{"formula": "NbW2S6", "case": "Bi_{S} (next to 1 Nb and 2 W) in a sheet, 1 out of 30", "xc": "optB88-vdW", "remark": "doubtful", "vacuum work function [eV]": 5.79}
{"formula": "TaMoN2", "sg": "P-3m1", "case": "neutral V_{Ta}, supercell of 36 atoms", "xc": "LAK", "electronic density of states near the Fermi level (within about 0.4 eV) [states/eV per atom]": 0.302}
{"formula": "chalcopyrite AgInSe2", "case": "Mg_{Ag}, 1 out of 8", "xc": "r2SCAN meta-GGA", "lattice parameter a [Å]": 6.138, "lattice parameter c [Å]": 12.03, "average nearest-neighbor distance at the 4-coordinate dopant site [Å]": 2.613, "per-atom volume change ΔV/V0 [%]": 0.842}
{"formula": "MgCd2Zn3O6", "sg": "P31m", "case": "(10-10) face, 15.3 Å thick", "xc": "DFT (PBE)", "E_surf [J/m^2]": 0.71}
{"formula": "In5Al2P7", "sg": "R3m", "case": "neutral Cu_{i}, supercell of 42 atoms", "xc": "DFT (PBEsol)", "displacement d_max of the most displaced host atom [Å]": 0.109}
{"formula": "Y2ScAlN4", "sg": "I4/mmm", "xc": "HSE06 hybrid DFT", "remark": "doubtful: it includes the strain energy of another functional's geometry", "enthalpy of mixing ΔH_mix from the P4/mmm end members YScN2 and YAlN2 [meV atom⁻¹]": 4.466}
{"formula": "Ba2ZnMoO6", "sg": "Fm-3m", "case": "(110) face, 11.6 Å thick", "xc": "SevenNet-0 (machine-learned potential)", "E_surf [J/m^2]": 0.66}
{"formula": "rhombohedral perovskite CsGeI3", "lab value": "band gap = 1.63 eV", "xc": "r2SCAN meta-GGA", "computed Eg [eV]": 1.15}
{"formula": "TiFe3Co2", "sg": "Cmmm", "case": "(100) face, 8.0 Å thick", "xc": "AM05", "remark": "doubtful", "electronic density of states near the Fermi level (within about 0.2 eV) [states/eV per atom]": 0.910, "degree of spin polarisation around EF [%]": -43.27, "highest spin moment of any atom [Bohr magnetons]": 2.652}
{"formula": "Cs4GaB3Se12", "sg": "P1", "xc": "DFT (PBE)", "average distance from Ga to its 4 nearest neighbors [Å]": 2.437}
{"formula": "InGaO3", "sg": "R-3", "case": "(0001) surface, 18.8 Å film", "xc": "DFT (PBEsol)", "EA [eV]": 4.51}
{"formula": "GeSb2Se2Te2", "sg": "R3m", "case": "2D form, 1L nanosheet", "xc": "rev-vdW-DF2", "nearest-neighbor distance averaged over all atoms [Å]": 2.895, "vertical distance between the top and bottom atoms [Å]": 10.79, "lattice parameter a [Å]": 4.116}
{"formula": "LiIrAl2", "sg": "Fm-3m", "case": "neutral V_{Ir}, supercell of 32 atoms", "xc": "rSCAN", "electronic density of states near the Fermi level (within about 0.4 eV) [states/eV per atom]": 0.334}
{"formula": "CuSi2P3", "sg": "P3m1", "xc": "DFT (PBEsol)", "electronic density of states near the Fermi level (within about 0.4 eV) [states/eV per atom]": 0.364}
{"formula": "2H-PbI2", "case": "2D form, 1L nanosheet", "xc": "DFT-LDA", "EA [eV]": 4.19}
{"formula": "Li4NH", "sg": "I41/a", "case": "(001) face, 7.4 Å thick", "xc": "PBE0@PBE", "computed smallest direct gap [eV]": 2.770}